ordered CuGa0.5Al0.5O2 [P-3m1, No. 164] / MACE-MPA-0 (machine-learned potential) / softest optical mode frequency at q = 0 (negative if unstable): 62.43 cm-1
2H-SiC, +1.5% biaxial strain in the (0001) plane / DFT (PBEsol) / a-axis lattice constant: 3.122 Å / length of lattice vector c: 5.032 Å / density: 3.136 g/cc / ⟨d_NN⟩: 1.901 Å / d_min(C–first shell): 1.901 Å / longest C–X distance (X = first-shell neighbor): 1.904 Å [measured: unstrained SiC (2H wurtzite, P63mc): density 3.2 g/cm³ (single crystal, X-ray density, X-ray diffraction); unstrained SiC (wurtzite, P63mc): a = 3.076, c = 5.048 Å (298 K)]